DFT results

Within ωB97X-D3(BJ), the vapor-phase conversion of YCl3 and SiH(CH3)3 into YHCl2 and SiCl(CH3)3 by exchange of ligands is found to have a r(Y–H) for the bond formed in the first product of 1.97 Å, a BO_Mayer(Y–H) of the new bond in product 1 of 0.95, a first product's Hirshfeld charge on yttrium of 0.86 e, an interatomic distance R(Si-Cl) of the newly created bond in the second product of 2.08 Å, a Mayer bond order of the second product's new silicon–chlorine bond of 1.09 and a Hirshfeld atomic charge of Si in the second reaction product of 0.39 e.